Computed values

rev-vdW-DF2 predicts that Ta(HN(CH3)2)(N(CH3)2)2(NH) adsorbed on N-terminated ε-TaN(10-11) has a smallest bond length between Ta of the adsorbate and N of the surface of 2.23 Å, a minimum Ta(ads)-Ta(surf) bond distance of 2.92 Å, a smallest bond length between N of the adsorbate and Ta of the surface of 2.12 Å, a longest intra-adsorbate Ta-N bond length of 2.26 Å and a longest intra-adsorbate C-N bond length of 1.49 Å.